{"formula": "BaZn2In", "sg": "R3m", "xc": "DFT (r2SCAN)", "colour CIELAB (L*)": 71, "colour CIELAB (a*)": 14, "colour CIELAB (b*)": -7, "colour CIELAB (C*)": 16}
{"formula": "tetragonal In₄SbSe₃", "sg": "#139", "xc": "r²SCAN+rVV10", "bulk modulus [GPa]": 61}